Simulation summary

Crystal	Symmetry	Theory	Modulus of rigidity (G) [GPa]	Young's modulus E [GPa]	Poisson's ratio ν	Density [g/cm^3]	Inverse volume compressibility [GPa]	Universal anisotropic index
Sn₃W(PO₄)₆	R3	DFT-r2SCAN	40.6	98.8	0.22	3.93	57.7	0.70
La₂RhCuGe₄	Amm2	DFT-r2SCAN	45.1	117	0.30	7.47	96.2	0.22
TiGe₂O₆	C2/c	DFT-r2SCAN	54.2	137	0.26	4.15	95.4	0.14
Pd4Pt2Sn	C2/m	DFT-r2SCAN	53.3	147	0.38	14.2	199	1.1
Sc₂Zn₂Al	P4/mbm	DFT-r2SCAN	38.5	100	0.30	4.47	83.2	7.3
YPSe	Pnma	DFT-r2SCAN	47.5	118	0.24	5.07	75.0	0.39
V₉S₈	P1	DFT-r2SCAN	48.2	116	0.20	4.23	64.3	0.67
Rh₅Pt₃	P4/mmm	DFT-r2SCAN	128	331	0.30	15.9	269	0.23